First-principles data

InGaZnO4 in a low-density amorphous state at 4.75 g/cm³, O atom (bonded to 2 In and 1 Zn; 3.63 Å from the defect) at an O vacancy holding two H (charge +2; as one H on metal and a hydroxyl; the missing O was bonded to 1 In and 3 Zn; nearest metals Zn at 1.9 Å, In at 1.9 Å, Zn at 2.0 Å, Zn at 3.1 Å and Zn at 3.2 Å) by LAK on r²SCAN geometries (remark: such values missed their lab check; a learned potential made the glass; the sign means little, as η is near 1) → NQCC C_Q for ¹⁷O -3.23 MHz